First-principles data

formula  case  theory  result
HfO₂ in the antipolar orthorhombic phase, space group Pbca (No. 61)  coherent with the (001) plane of the polar phase at +1% biaxial strain, in its own most stable orientation  r²SCAN+rVV10  CN_eff(Hf) 6.9; average bond distance of Hf to its bonded neighbors 2.141 angstrom; CN_eff(O) 3.5; average bond distance of O to its bonded neighbors 2.138 angstrom
polar o-phase of Hf₀.₅Zr₀.₅O₂ (Pca2₁)  (001) film, equibiaxial strain +3%, one SQS realization, cell contents Hf₁₆Zr₁₆O₆₄  r²SCAN+rVV10  CN_eff(Hf) 6.5; average bond distance of Hf to its bonded neighbors 2.145 angstrom; CN_eff(Zr) 6.5; average bond distance of Zr to its bonded neighbors 2.159 angstrom; CN_eff(O) 3.3; average bond distance of O to its bonded neighbors 2.153 angstrom